Computed values

SiO₂ (amorphous, Si:OH = 6:1, model formula Si₃₆O₇₅H₆), reaction Si-OH + H2S → Si-SH + H2O of one molecule with one Si-OH bond, at one 1.61 Å bond picked as typical, with the attacked Si bonded to 4 O, and the leaving O to 1 H and 1 Si at an angle of 120° to the bond, with the molecule beside it, before it reacts; r2SCAN+rVV10 (remark: the glass is a bond-switching model); q_Bader(attacked Si): 3.26 e; QTAIM charge of the leaving O atom: -1.47 e; Bader charge on the S atom of the molecule: 0.01 e; partial charge (Bader) on the transferred H: 0.01 e
hydrogenated amorphous silicon, with 10% H (modelled as H12Si108), reaction Si-H + NH3 → Si-NH2 + H2 of one molecule with one Si-H bond, at one 1.5 Å bond picked as typical, with the attacked Si bonded to H at 1.50, Si at 2.35, Si at 2.36 and Si at 2.36 Å, and the leaving H to 1 Si, at the transition state; r2SCAN+rVV10 (remark: a learned potential made the glass; the highest of 2 saddles); q_Bader(attacked Si): 0.46 e; QTAIM charge of the leaving H atom: -0.44 e; Bader charge on the N atom of the molecule: -1.53 e; partial charge (Bader) on the transferred H: 0.33 e
hydrogen-free silicon oxycarbide glass with 9 atomic percent carbon (simulated as Si₄₂C₁₀O₆₄), reaction Si-O + CH3OH → Si-OCH3 + H-O of one molecule with one Si-O bond, post-reaction structure for one scissile bond (1.67 Å, chosen for a low TS), attacked Si center bound to 4 O, leaving-group O to 2 Si at 158° to the scissile bond; r2SCAN+rVV10 (remark: the glass is a bond-switching model); q_Bader(attacked Si): 3.26 e; QTAIM charge of the leaving O atom: -1.52 e; Bader charge on the O atom of the molecule: -1.38 e; partial charge (Bader) on the transferred H: 0.68 e
a-SiOₓ (x = 1.75, Si₄₀O₇₀ model), reaction Si-O + HBr → Si-Br + H-O of one molecule with one Si-O bond, reacted configuration for one typical 1.63 Å bond, starting first shell of attacked Si: 4 O, of departing O: 2 Si, starting angle at O 137°; r2SCAN+rVV10 (remark: the glass is a bond-switching model); q_Bader(attacked Si): 3.11 e; QTAIM charge of the leaving O atom: -1.49 e; Bader charge on the Br atom of the molecule: -0.66 e; partial charge (Bader) on the transferred H: 0.67 e
porous methylated silica glass (SiCOH) containing two CH3 groups per three Si (modeled by Si₂₇C₁₈O₄₅H₅₄), reaction Si-O + H2S → Si-SH + H-O of one molecule with one Si-O bond, at one 1.63 Å bond picked for a low product, with the attacked Si bonded to 3 O and 1 C, and the leaving O to 2 Si at an angle of 151° to the bond, at the transition state; r2SCAN+rVV10 (remark: the glass is a bond-switching model); q_Bader(attacked Si): 3.00 e; QTAIM charge of the leaving O atom: -1.54 e; Bader charge on the S atom of the molecule: -0.60 e; partial charge (Bader) on the transferred H: 0.63 e
hydrogenated amorphous silicon carbonitride (SiCN:H) with 21% H (modelled as Si46N32C26H28), reaction Si-H + HCl → Si-Cl + H2 of one molecule with one Si-H bond, at one 1.49 Å bond picked as typical, with the attacked Si bonded to 1 H, 1 N and 2 C, and the leaving H to 1 Si, in the product; r2SCAN+rVV10 (remark: the glass is a bond-switching model; other bonds change too); q_Bader(attacked Si): 2.82 e; Bader charge on the Cl atom of the molecule: -0.78 e
amorphous Na2Si2O5, reaction Si-O + HF → Si-F + H-O of one molecule with one Si-O bond, at one 1.57 Å bond picked for a low transition state, with the attacked Si bonded to 4 O, and the leaving O to 1 Si and 3 Na at angles of 94°, 99° and 127° to the bond, at the transition state; r2SCAN+rVV10 (remark: a learned potential made the glass; other bonds change too; the attacked bond doesn't fully break; a higher saddle may lie on the way); q_Bader(attacked Si): 3.24 e; QTAIM charge of the leaving O atom: -1.50 e; Bader charge on the F atom of the molecule: -0.86 e; partial charge (Bader) on the transferred H: 0.66 e
borophosphosilicate glass with three B and two P to 14 Si (modelled as Si28B6P4O75), reaction Si-O + H2S → Si-SH + H-O of one molecule with one Si-O bond, at one 1.61 Å bond picked as typical, with the attacked Si bonded to 4 O, and the leaving O to 2 Si at an angle of 150° to the bond, with the molecule beside it, before it reacts; r2SCAN+rVV10 (remark: the glass is a bond-switching model); q_Bader(attacked Si): 3.27 e; QTAIM charge of the leaving O atom: -1.63 e; Bader charge on the S atom of the molecule: 0.09 e; partial charge (Bader) on the transferred H: -0.04 e
amorphous Hf2Si2O5N2, reaction Si-O + H2 → Si-H + H-O of one molecule with one Si-O bond, at one 1.64 Å bond picked for a low transition state, with the attacked Si bonded to 3 O and 1 N, and the leaving O to 1 Si and 2 Hf at angles of 90° and 138° to the bond, in the product; r2SCAN+rVV10 (remark: a learned potential made the glass; other bonds change too; the attacked bond doesn't fully break); q_Bader(attacked Si): 3.11 e; QTAIM charge of the leaving O atom: -1.45 e; QTAIM charge of the molecule's attacking H atom: -0.70 e; partial charge (Bader) on the transferred H: 0.66 e
amorphous SiO2 of ordinary density, built by bond switching, reaction Si-O + HCl → Si-Cl + H-O of one molecule with one Si-O bond, at one 1.62 Å bond picked as typical, with the attacked Si bonded to 4 O, and the leaving O to 2 Si at an angle of 156° to the bond, at the transition state; r2SCAN+rVV10 (remark: the glass is a bond-switching model; the attacked bond doesn't fully break); q_Bader(attacked Si): 3.21 e; QTAIM charge of the leaving O atom: -1.49 e; Bader charge on the Cl atom of the molecule: -0.77 e; partial charge (Bader) on the transferred H: 0.66 e